Computed values

| compound | system | functional | remark | energy relative to AbA BaB stacking [meV per unit cell] | interlayer spacing between the facing atomic planes [Å] |
|---|---|---|---|---|---|
| antiparallel bilayer of H-WTe2 with its upper layer shifted 1/6 of the cell's long diagonal from AbA AcA stacking | sites lettered from the bottom, anions in capitals, AbA BaB is at 1/3 | r2SCAN+rVV10 | not checked against measurements | 61.70 | 3.952 |